## C<sub>10</sub>H<sub>6</sub>CoN<sub>6</sub>NaO<sub>8</sub> in P-1, #2
r²SCAN+rVV10 results
max. phonon frequency: 3193 cm^-1
ω<sub>LO</sub>,max at Γ: 3193 cm^-1
centroid of the phonon DOS: 881 cm^-1
first-moment Debye temperature: 1690 K
max. phononic bandgap width: 1464 cm^-1
ZPE: 163.9 meV/atom

## MgBeO<sub>2</sub> in Pna2<sub>1</sub>, #33
r2SCAN results
max. phonon frequency: 957 cm^-1
ω<sub>LO</sub>,max at Γ: 957 cm^-1
centroid of the phonon DOS: 501 cm^-1
first-moment Debye temperature: 961 K
max. phononic bandgap width: 0 cm^-1
ZPE: 93.2 meV/atom

## WNbSr<sub>2</sub>N<sub>5</sub> in Cmc2<sub>1</sub>
r2SCAN results
max. phonon frequency: 958 cm^-1
ω<sub>LO</sub>,max at Γ: 951 cm^-1
centroid of the phonon DOS: 355 cm^-1
first-moment Debye temperature: 680 K
max. phononic bandgap width: 57 cm^-1
ZPE: 66.0 meV/atom

## Ca<sub>2</sub>Ru<sub>3</sub>O<sub>8</sub> in C2/m, #12
r2SCAN results
max. phonon frequency: 664 cm^-1
ω<sub>LO</sub>,max at Γ: 664 cm^-1
centroid of the phonon DOS: 358 cm^-1
first-moment Debye temperature: 688 K
max. phononic bandgap width: 0 cm^-1
ZPE: 66.7 meV/atom